When oxygen trapped by the nitrogen vacancy in diniobium nitride (Nb2N) (P-31m, #162) (lowest-energy N site, O coordinated to 6 Nb) is calculated with RPBE on rescaled r2SCAN geometries (remark: not checked against measurements; includes the vacancy's move to another kind of site), the binding energy of interstitial O to the vacancy (positive if they attract, without zero-point energy) is 1.68 eV and the binding energy of interstitial O to the vacancy (positive if they attract, with zero-point energy from r2SCAN) is 1.68 eV.